orthorhombic LiNbO₃ (Cmcm) by SCAN => calculated smallest valence-to-conduction band gap at the same k-point 3.635 eV [lab value: LiNbO3 (R3c): smallest direct gap = 3.9 eV (single crystal, 298 K, direct transition)]
orthorhombic Co₂Fe₃MnNi₂ (Fmmm), +1% (001) biaxial strain by DFT (PBE) => density of states within about 0.2 eV of the Fermi energy 0.986 states/eV per atom, spin polarization around the Fermi energy -66.76 %, maximum atom-resolved spin moment 3.127 Bohr magnetons, strain energy per atom 1.728 meV atom⁻¹, average in-plane normal stress (+ tensile, − compressive) 2.797 GPa